We ran r²SCAN ΔSCF on r²SCAN+rVV10 geometries on a B atom (bonded to 3 C, and to Si of the surface) of intact adsorbed BMe3 on bare C54-TiSi2(001) (coverage 0.64 per nm²) (remark: not checked against measurements; the thin slab distorts; the surface is metastable, as it has a lower form; a bond of the surface opens) and found that its core-level B 1s binding-energy shift (relative to B bonded to 3 C in gaseous BMe3, after adding the adsorbate-free surface's work function) is -3.71 eV, its initial-state part of the B 1s shift (relative to B bonded to 3 C in gaseous BMe3, after adding the adsorbate-free surface's work function) is 0.03 eV and its final-state (screening) part of the B 1s shift (relative to B bonded to 3 C in gaseous BMe3, after adding the adsorbate-free surface's work function) is -3.74 eV.
When B on Mg's site next to Sc on Mg's site in MgO in Fm-3m (charge +2, atom: B with 3 O at 1.40 to 1.41 Å and 3 Mg at 2.43 to 2.44 Å, part of the defect) is calculated with r²SCAN ΔSCF (remark: such values missed their lab check, which had only other elements), the B 1s core-level shift with respect to B_Mg in the +1 charge state is 0.27 eV, the initial-state component of the B 1s XPS chemical shift, referenced to boron substituting for magnesium in the +1 charge state is 0.25 eV and the core-hole screening contribution to the B 1s binding-energy shift with respect to substitutional B_Mg with charge +1 is 0.02 eV.
We ran PBEsol ΔSCF on r²SCAN geometries on an Y–B defect pair (YAl–BAl) in AlN (charge 0, atom: B with 3 N at 1.47 to 1.55 Å, part of the defect) (remark: such values missed their lab check, which had only other elements) and found that its B 1s core-level shift with respect to B_Al in the 0 charge state is -0.28 eV.